{"formula": "Zn4CdSe5", "sg": "I-4m2", "case": "under biaxial strain of -2% in the (100) plane", "xc": "PBE+D3", "direction-averaged hole mass mh (harmonic mean) [m₀]": 0.228, "strain energy [meV per atom]": 6.587, "half-trace of the in-plane stress tensor (compression negative) [GPa]": -2.182}
{"formula": "Al2In3P5", "sg": "I-4m2", "case": "under biaxial strain of +2% in the (001) plane, other dimensions fixed", "xc": "DFT (PBEsol)", "direction-averaged hole mass mh (harmonic mean) [m₀]": 0.215, "strain energy [meV per atom]": 9.129, "half-trace of the in-plane stress tensor (compression negative) [GPa]": 3.039}
{"formula": "Al4Ga3ScN8", "sg": "Pm", "xc": "DFT (PBEsol)", "direction-averaged hole mass mh (harmonic mean) [m₀]": 0.803}
{"formula": "m-zirconia", "xc": "DFT (PBE)", "remark": "doubtful", "direction-averaged hole mass mh (harmonic mean) [m₀]": 2.651}
{"formula": "Ti2HfPb3O9", "sg": "Cm", "xc": "PBE+rVV10L", "direction-averaged hole mass mh (harmonic mean) [m₀]": 0.508}
{"formula": "Ta2CuLiO6", "sg": "R3", "xc": "DFT (PBE)", "remark": "doubtful", "direction-averaged hole mass mh (harmonic mean) [m₀]": 3.732}
{"formula": "Zr2LaNaO6", "sg": "P4/mmm", "xc": "r2SCAN meta-GGA", "remark": "doubtful", "direction-averaged hole mass mh (harmonic mean) [m₀]": 1.692}
{"formula": "Na3BN2", "sg": "P21/c", "case": "+1.6% biaxial strain in the (100) plane, other dimensions held", "xc": "revTPSS", "direction-averaged hole mass mh (harmonic mean) [m₀]": 3.441}